the reaction Al(iPr-amd)Cl2* → Al(iPr-amd)Cl* + Cl* on Al/Ni-terminated NiAl(110), iPr-amd: N,N'-diisopropylacetamidinate | rev-vdW-DF2 (remark: this method missed its lab check) | activation barrier from the adsorbed reactant: 0.11 eV | energy of the transition state relative to the gas-phase reactant: -1.07 eV